At the PBE level, ZrTiNbN3 (Imm2) (+1.6% biaxial strain in the (001) plane) shows an average DOS within approximately ±0.2 eV of the Fermi level of 0.423 states/eV per atom, an energy relative to the unstrained structure of 8.082 meV/atom and a ⟨σ<sub>∥</sub>⟩ (tension positive) of 7.492 GPa.